compound; case; theory; remark; result
bare W(110); "reaction Hf(MeCp)2Me2 → C14H19Hf* + H* (by C-H scission; Hf(MeCp)2Me2 = dimethylbis(methylcyclopentadienyl)hafnium) at a full inhibitor layer of bis(dimethylamino)dimethylsilane (bound by SiMe2(NMe2)2 → SiC4H12N* + C2H6N*; 1.3 per nm²), 1.48 nm² cell"; r²SCAN+rVV10; the inhibitors move aside, over an unknown barrier; "C–H distance between the reacting atoms in the transition state 1.46 Å; H–W distance between the reacting atoms in the transition state 2.25 Å; C–W distance between the reacting atoms in the transition state 2.35 Å"
hydroxylated monoclinic ZrO2(-111), with 4.5 bridging OH per nm²; "reaction [C2H5O]* + MoCl5 → Cl* + [C2H5O]MoCl4 at a full inhibitor layer of ethanol (bound by EtOH + OH* → C2H5O* + H2O; 4.5 per nm²), 1.33 nm² cell, gas at 10 Pa"; transition-state theory on HSE06-D3(BJ)//r²SCAN+rVV10; "not checked against measurements; in the adsorbed product the ligand only bridges to the surface; with estimated vibrations"; "Ea,des of the gaseous product at 400 °C (Arrhenius) 1.57 eV; log10 of the first-order rate constant for desorption of the gaseous product in s⁻¹ at 400 °C 7.5"
a-HfO2 (6.7 OH/nm²); "reaction O-[C4H12NSi]* + Hf(NEtMe)4 → O-Hf(NEtMe)3* + [C4H12NSi]NEtMe (Hf(NEtMe)4 = tetrakis(ethylmethylamido)hafnium) at a full inhibitor layer of bis(dimethylamino)dimethylsilane (bound by SiMe2(NMe2)2 + H* → SiC4H12N* + C2H7N; 1.7 per nm²), slab cell with a surface area of 1.19 nm²"; optB88-vdW//r²SCAN+rVV10; "not checked against measurements; a higher saddle may lie on the way; from a constrained structure, not a true saddle; one patch of a glass that a learned potential made; other bonds change too; the true top may be higher"; apparent activation energy relative to the separated reactants 0.61 eV
a-SiO2 (4.1 OH/nm²); "reaction O-H* + Ta(NtBu)(NMe2)3 → O-Ta(NtBu)(NMe2)2* + HNMe2 (Ta(NtBu)(NMe2)3 = (tert-butylimido)tris(dimethylamido)tantalum) at a full inhibitor layer of (dimethylamino)trimethylsilane (bound by SiMe3(NMe2) + H* → SiC3H9* + C2H7N; 2.8 per nm²), less one molecule per cell,, in-plane cell area 1.45 nm², pressure of the gas 10 Pa"; transition-state theory on r²SCAN+rVV10; "not checked against measurements; includes a rearrangement of the surface; one patch of a glass that a learned potential made; the slab has a lower form; with estimated vibrations"; "log10 of the prefactor of the reaction from the adsorbed state in s⁻¹ at 250 °C 12.2; log10 of the reverse rate constant in s⁻¹ at 250 °C 6.5; log10 of the probability of reaction per gas-surface collision at 250 °C -0.7"
Ru (0001), bare; "reaction Ru(tmm)(CO)3 → Ru(tmm)(CO)2* + CO* (Ru(tmm)(CO)3 = tricarbonyl(trimethylenemethane)ruthenium) at a full inhibitor layer of (tert-butyl)(dimethylamino)dimethylsilane (bound by SiMe2(tBu)(NMe2) → SiC8H20N* + ½ H2; 1.9 per nm²), slab cell with a surface area of 1.57 nm²"; r²SCAN+rVV10; the inhibitors move aside, over an unknown barrier; transition-state Bader charge of the reacting C atom 0.70 e
bare Cu(111); "tricarbonyl(trimethylenemethane)ruthenium adsorbed on a full inhibitor layer of thiophene (bound by thiophene → C4H3S* + ½ H2; 4.7 per nm²), 1.48 nm² cell"; rev-vdW-DF2//r²SCAN+rVV10; not checked against measurements; molecular adsorption energy (negative if bound) -0.45 eV
amorphous Al2O3 slab terminated by 7.2 F per nm²; reaction Ru(EtCp)2 → Ru(EtCp)* + EtCp* (Ru(EtCp)2 = bis(ethylcyclopentadienyl)ruthenium), in-plane cell area 1.11 nm², pressure of the gas 10 Pa; transition-state theory on ωB97M-V//r²SCAN+rVV10; "r2SCAN+rVV10 missed its lab check on sticking probabilities; an unconfirmed saddle; crowded by its periodic images; one patch of a glass that a learned potential made; the product can fall back, so it assumes a further step that takes 1 s; the saddle may be that of another motion; the slab has a lower form; with estimated vibrations"; "common logarithm of the net per-site reaction rate in s⁻¹ at 150 °C, competition from other reactions ignored -36.7; common logarithm of the net per-site reaction rate in s⁻¹ at 250 °C, competition from other reactions ignored -31.6; common logarithm of the net per-site reaction rate in s⁻¹ at 350 °C, competition from other reactions ignored -28.8; common logarithm of the net per-site reaction rate in s⁻¹ at 450 °C, competition from other reactions ignored -26.7"
Mo native oxide, modeled as a-MoO3 with 4.1 OH/nm²; "tricarbonyl(trimethylenemethane)ruthenium adsorbed on a full inhibitor layer of butanethiol (bound by BuSH + OH* → C4H9S* + H2O; 4.1 per nm²), less one molecule per cell,, slab cell with a surface area of 1.46 nm²"; transition-state theory on optB88-vdW//r²SCAN+rVV10; "not checked against measurements; one patch of a glass that a learned potential made; with estimated vibrations"; "Arrhenius desorption activation energy of the intact molecule at 250 °C 0.95 eV; log10 of the molecular desorption rate constant in s⁻¹ at 150 °C 6.3; log10 of the molecular desorption rate constant in s⁻¹ at 250 °C 8.4; log10 of the molecular desorption rate constant in s⁻¹ at 350 °C 9.9"
Mo (110), bare; "reaction MoO2Br2 → MoO2Br* + Br* at a full inhibitor layer of butanethiol (bound by BuSH → C4H9S* + ½ H2; 5.9 per nm²), slab cell with a surface area of 1.54 nm²"; r²SCAN+rVV10; "not checked against measurements; other bonds change too; the inhibitors move aside, over an unknown barrier"; reaction energy to the adsorbed products, relative to the separated reactants -2.53 eV
bare TiN(100) slab; "bis(ethylcyclopentadienyl)ruthenium adsorbed on a full inhibitor layer of butylsilane (bound by SiH3(nBu) → SiC4H11* + ½ H2; 5.6 per nm²), in-plane cell area 1.78 nm², pressure of the gas 10 Pa"; transition-state theory on optB88-vdW//r²SCAN+rVV10; "not checked against measurements; with estimated vibrations"; log10 of the equilibrium fractional coverage of the molecular (non-dissociated) precursor state at 250 °C, ignoring its reactions -9.1
wurtzite CoO(0001) with 5.7 bridging OH per nm² (a model of cobalt's native oxide), carrying the product of MoO2Cl2 → MoO2Cl* + Cl*; reaction MoO2Cl* + H2 → MoHO2* + HCl, slab cell with a surface area of 1.40 nm²; r²SCAN+rVV10; -; "H–Cl separation at the saddle point for the bond that forms 1.52 Å; Mo–H separation at the saddle point for the bond that forms 1.84 Å; H-H distance at the transition state, for a bond that the reaction breaks 1.03 Å; Mo–Cl separation at the saddle point for the bond that breaks 3.12 Å; lower bound on the imaginary frequency along the reaction coordinate at the transition state 203 cm⁻¹; ZPE correction to the transition-state energy, relative to the separated reactants 0.09 eV"
amorphous Si3N4 surface with 4.3 F atoms and 4.3 NH groups per nm²; "reaction Ru(EtCp)2 → Ru(EtCp)* + EtCp* (opening one of the surface's Si-N bonds; Ru(EtCp)2 = bis(ethylcyclopentadienyl)ruthenium), in-plane cell area 1.16 nm², pressure of the gas 10 Pa"; transition-state theory on rev-vdW-DF2//r²SCAN+rVV10; "this method missed its lab check on sticking probabilities; crowded by its periodic images; its edge-sharing tetrahedra may be unusually reactive; one patch of a glass that a learned potential made; the slab has a lower form; with estimated vibrations"; log10 of the first-order rate constant for reaction of the adsorbed species, in s⁻¹, at 250 °C -14.1
a-TiO2 (4.1 OH/nm²); "reaction O-[C3H9Si]* + TiCl4 → O-TiCl3* + [C3H9Si]Cl at a full inhibitor layer of (dimethylamino)trimethylsilane (bound by SiMe3(NMe2) + H* → SiC3H9* + C2H7N; 3.4 per nm²), less one molecule per cell,, slab cell with a surface area of 1.46 nm²"; optB88-vdW//r²SCAN+rVV10; "not checked against measurements; one patch of a glass that a learned potential made"; "apparent activation energy relative to the separated reactants 0.28 eV; surface reaction barrier starting from the adsorbed state 1.21 eV; reaction energy to the adsorbed products, relative to the separated reactants -0.18 eV; ΔEr for non-interacting reactants going to non-interacting products 0.14 eV"